{"compound": "Cu at the fcc Ir Σ9 (221)[1-10] symmetric tilt GB", "system": "one solute atom per 0.89 nm²", "method": "r²SCAN", "remark": "not checked against measurements", "free-surface segregation energy from a substitutional site in bulk Ir (negative if bound) (solute at its most stable site on either fracture surface) [eV]": -0.81}